Computed values

clean monoclinic HfO2(-111) surface, surface Hf atom (bonded to 6 O, and to Cl of the adsorbate; 1.4 Å below the adsorbate-free surface's top heavy atom; one of 4 alike) beside intact adsorbed HfCl4, coverage 0.76 per nm² by PBEsol ΔSCF on r2SCAN+rVV10 geometries (remark: its lab check passed, but had no case like this; partly dissociated, with a bond stretched by over 18%; less sure for a transition metal in a compound) → Hf 4f7/2 binding energy shift relative to the substrate peak 0.01 eV
α-cristobalite SiO2(101) with 4.9 single silanols per nm², Hf atom (in C2H7HfO2; bonded to H and 2 O, and to 2 O of the surface) of the adsorbed product of the step O-Hf(OMe)3* → O-HfH(OMe)2* + H2C=O (earlier: Hf(OMe)4 monomer binds at O-H and loses OMe as MeOH), coverage 0.61 per nm² by HSE06 ΔSCF on r2SCAN+rVV10 geometries (remark: not checked against measurements; the product may have lower forms; less sure for a transition metal in a compound) → core-level Hf 4f7/2 binding-energy shift (relative to Hf bonded to 4 O in gaseous Hf(OMe)4) 0.75 eV